Simulation summary

EuAgBi (P63/mmc); r2SCAN+rVV10; real relative permittivity (n² − k²) at 633 nm 20; Im(ε) at 633 nm 18
SrCoZn2Ga (P4/mmm); DFT (r2SCAN); real relative permittivity (n² − k²) at 633 nm 12; Im(ε) at 633 nm 24
RhIrCuGe (F-43m); DFT (r2SCAN); real relative permittivity (n² − k²) at 633 nm -3.1; Im(ε) at 633 nm 20
Hf2CuAs (P21/m); DFT (r2SCAN); real relative permittivity (n² − k²) at 633 nm 5.1; Im(ε) at 633 nm 14
CaAg2SbS4 (I-4m2); DFT (r2SCAN); real relative permittivity (n² − k²) at 633 nm 2.8; Im(ε) at 633 nm 5.0
Ba2Pt6ZnAs (C2/m); DFT (r2SCAN); real relative permittivity (n² − k²) at 633 nm 6.3; Im(ε) at 633 nm 20
TaNiAs (Pnma); DFT (r2SCAN); real relative permittivity (n² − k²) at 633 nm 4.8; Im(ε) at 633 nm 19
Ba2Au4InSi3 (P-4m2); DFT (r2SCAN); real relative permittivity (n² − k²) at 633 nm -2.1; Im(ε) at 633 nm 17
Ba2Pd5Sb4 (Fmmm); r2SCAN+rVV10; real relative permittivity (n² − k²) at 633 nm 0.82; Im(ε) at 633 nm 13
Sc2CoZn (Fm-3m); DFT (r2SCAN); real relative permittivity (n² − k²) at 633 nm 4.4; Im(ε) at 633 nm 18
Ca2RhCu (Amm2); DFT (r2SCAN); real relative permittivity (n² − k²) at 633 nm -3.1; Im(ε) at 633 nm 15
LaIrSi2 (Cmcm); DFT (r2SCAN); real relative permittivity (n² − k²) at 633 nm 0.11; Im(ε) at 633 nm 15
Ca6As3O2 (I4/mmm); DFT (r2SCAN); real relative permittivity (n² − k²) at 633 nm 4.2; Im(ε) at 633 nm 0.18
RhIr5 (Cmmm); DFT (r2SCAN); real relative permittivity (n² − k²) at 633 nm -24; Im(ε) at 633 nm 38
Nb10Sn7 (P-31m); DFT (r2SCAN); real relative permittivity (n² − k²) at 633 nm 2.3; Im(ε) at 633 nm 20
ordered W0.375Mo0.625 (Cmmm); DFT (r2SCAN); real relative permittivity (n² − k²) at 633 nm 3.4; Im(ε) at 633 nm 26
La4ON3 (Cmmm); DFT (r2SCAN); real relative permittivity (n² − k²) at 633 nm 3.8; Im(ε) at 633 nm 1.6
Ba3Zn2Ga2 (C2/m); DFT (r2SCAN); real relative permittivity (n² − k²) at 633 nm -4.4; Im(ε) at 633 nm 12
YMgPt4Ga2 (R-3m); DFT (r2SCAN); real relative permittivity (n² − k²) at 633 nm -10; Im(ε) at 633 nm 17
Ta3RhIr2 (P4/mmm); DFT (r2SCAN); real relative permittivity (n² − k²) at 633 nm 12; Im(ε) at 633 nm 17
Pd5AgP2 (Immm); DFT (r2SCAN); real relative permittivity (n² − k²) at 633 nm -5.6; Im(ε) at 633 nm 15
MgPd2Au (P4/mmm); DFT (r2SCAN); real relative permittivity (n² − k²) at 633 nm -4.4; Im(ε) at 633 nm 24
Ca2Ni12Si7 (P-6); DFT (r2SCAN); real relative permittivity (n² − k²) at 633 nm -3.2; Im(ε) at 633 nm 15
YCo2SiP (I4mm); DFT (r2SCAN); real relative permittivity (n² − k²) at 633 nm 2.6; Im(ε) at 633 nm 11